Computed values

Crystal  Space group  Theory  Result
Mg2CdS3  Fdd2  DD-RSH-CAM with spin-orbit coupling  calculated band gap 4.44 eV
(130)-oriented Mn5Al surface  Cmmm  r²SCAN  surface energy σ 1.91 J/m²
Zr2Co3Ga  P63/mmc  r²SCAN  crystallographic density D_x 8.09 g/cm3; E_compound − E_competing phases 45 meV per atom; atomisation energy per atom 5.07 eV per atom; DOS at E_F 0.48 per eV per atom
(015)-oriented TiW2Re surface  Immm  GGA-PBEsol  WF 4.20 eV
Ag2HgSiSe4  I-42m  HSE  calculated band gap 0.94 eV
(010)-oriented Ag2SiTe2Se surface  Imm2  r2SCAN+rVV10  surface energy σ 0.28 J/m²
(10-11)-oriented YAl2Si2 surface  P-3m1  RPBE  energy of hydrogen adsorption with the revised Perdew–Burke–Ernzerhof (RPBE) functional -0.39 eV
Cs8Cd7In8MoF48  Cm  r²SCAN  shear modulus 17 GPa; Young's modulus of elasticity 43 GPa